Crystal  Case  Functional  Remark  Result
clean β-Si₃N₄(0001) slab  surface N atom (bonded to H and 2 Si; donating an H bond to O; 0.3 Å below the adsorbate-free surface's top heavy atom) beside reacted acetylacetone (enol) (split into C5H7O2 (on N and Si) and H (on N)), at a coverage of 0.67/nm²  HSE06 ΔSCF on r²SCAN+rVV10 geometries  its lab check passed, but had no case like this; the surface is metastable, as it has a lower form; other products may be lower  N 1s core ionization energy (relative to the vacuum level of the surface with no adsorbate, calibrated using one experimental peak) 403.11 eV; ΔBE(N 1s) vs. the substrate peak 0.46 eV
α-cristobalite SiO2(101) with 4.9 single silanols per nm²  N atom (in a molecule with no bond to the surface; bonded to 2 H and C; accepting an H bond from O, donating an H bond to O) of intact adsorbed (3-aminopropyl)triethoxysilane, coverage 0.61 per nm²  PBEsol ΔSCF on r²SCAN+rVV10 geometries  its lab check passed, but had no case like this  N 1s core ionization energy (relative to the vacuum level of the surface with no adsorbate, calibrated using one experimental peak) 405.02 eV